Computed values

Formula	Space group	Case	Functional	Remark	Result
rhombohedral BaTiO₃	-	erbium on the barium site (Er_Ba)	HSE	a further charge may be stable; this method missed its lab check	highest stable charge state 1 e; minimum stable charge q_min 0.00 e
anatase TiO2	I41/amd	Sn on Ti's site	r²SCAN with HSE06 band edges	a further charge may be stable	highest stable charge state 1 e
luzonite Ga₃AlAs₄	-	silver on the aluminum site (Ag_Al), chemically ordered alloy	r²SCAN with HSE06 band edges	-	highest stable charge state 0.00 e; minimum stable charge q_min -2 e
Al₄Sb₃As	No. 215	interstitial fluorine (Fᵢ), chemically ordered alloy	DD-RSH-CAM	a lower state may be missing; a further charge may be stable; this method missed its lab check	highest stable charge state 1 e; minimum stable charge q_min -1 e
2H-MoS₂	No. 194	interstitial gold (Auᵢ)	HSE	a lower state may be missing; this method missed its lab check	highest stable charge state 1 e
Al7BN8	Cm	Gd on Al's site, an ordered alloy, on the 4b site with 4 N neighbours at a mean 1.90 Å	DD-RSH-CAM	a further charge may be stable	highest stable charge state 2 e
MgZn₃Se₄	No. 215	cobalt on the zinc site (Co_Zn), chemically ordered alloy	r²SCAN with HSE06 band edges	a charge may not be stable; this method missed its lab check	highest stable charge state 1 e
Mg₃CdTe₄	No. 215	tungsten on the cadmium site (W_Cd), chemically ordered alloy	HSE	-	highest stable charge state 2 e; minimum stable charge q_min -1 e
quartz-type GeO₂	-	niobium on the germanium site (Nb_Ge)	HSE	a further charge may be stable; this method missed its lab check	highest stable charge state 1 e; minimum stable charge q_min -1 e
InAlP₂	No. 115	zinc on the indium site (Zn_In)	HSE	not checked against measurements	highest stable charge state 0.00 e; minimum stable charge q_min -1 e
GaAl₃P₄	No. 215	antimony on the gallium site (Sb_Ga), chemically ordered alloy	HSE	-	highest stable charge state 2 e; minimum stable charge q_min 0.00 e
1T-HfS₂	No. 164	tellurium on the sulfur site (Te_S)	r²SCAN+rVV10 with HSE06 band edges	a further charge may be stable	highest stable charge state 1 e; minimum stable charge q_min 0.00 e
zinc-blende CdTe	-	scandium on the cadmium site (Sc_Cd)	r²SCAN+rVV10 with HSE06 band edges	a further charge may be stable; this method missed its lab check	highest stable charge state 1 e; minimum stable charge q_min 0.00 e
zinc-blende GaSb	-	interstitial lithium (Liᵢ)	r²SCAN+rVV10 with HSE06 band edges	a lower state may be missing	highest stable charge state 1 e; minimum stable charge q_min 0.00 e
MgZnSe₂	No. 115	iodine on the selenium site (I_Se), chemically ordered alloy	HSE	this method missed its lab check	highest stable charge state 1 e; minimum stable charge q_min 0.00 e
MgZn₇Se₈	No. 216	iridium on the magnesium site (Ir_Mg), chemically ordered alloy	r²SCAN with HSE06 band edges	-	highest stable charge state 2 e; minimum stable charge q_min -1 e